GGA-PBEsol predicts that Na4Cu2Ti2S7Cl (P3m1, trigonal) (large pair separation) has a shortest Cl–Cl distance of 4.880 angstrom.
PBE+D3(BJ) gives a nanosheet of gallium(II) sulfide (P6_3mc, hexagonal) (number of layers: 2) a cleavage energy Ecl of 0.30 J/m^2.
r²SCAN gives a nitrogen substitutional on oxygen (site 6 of 7) in W3MoO12 (Cm, monoclinic) (N doping level: 8.33%) (remark: doubtful: the cells may differ in a second way, such as a distortion that only some of them made, so their differences needn't come from the stated change) a length of lattice vector a of 10.71 angstrom, a lattice parameter b of 10.71 angstrom, a ⟨dNN⟩ at the dopant site of 1.831 angstrom and a relative change in volume per atom of -0.632 %.
GGA-PBE gives a neutral missing tin atom in SnGe3 (Fmm2, orthorhombic) (Sn-rich environment, 32 atoms per supercell) (remark: doubtful: it includes the strain energy of another functional's geometry) a ΔEf of 1.73 eV.
Experiment gives the (110) surface of GaAs (F-43m) a surface energy of 0.86 J/m² (zinc-blende, (110) face). SCAN predicts that the (110) surface of zinc-blende GaAs (F-43m) (10.2 Å film) (remark: doubtful: it includes the strain energy of another functional's geometry) has a specific surface energy of 0.73 J/m^2.
GGA-PBE predicts that a (110) slab of Heusler Co2MnGa (6.1 Å slab) has a specific surface energy of 2.07 J/m^2.
r²SCAN gives a copper substitutional on nickel in MnFe2NiB2 (Fmm2, orthorhombic) (1 of 6 replaced) a length of lattice vector a of 4.242 angstrom, a lattice parameter b of 7.238 angstrom, a cell parameter along the c axis of 7.222 angstrom, an average nearest-neighbor distance at the 15-coordinate dopant site of 2.529 angstrom and a relative change in volume per atom of 0.329 %.
GGA-PBEsol predicts that an aluminum substitutional on silicon in GeSi2O6 (C2, monoclinic) (1 of 8 replaced) has an energy of substitution of 2.74 eV.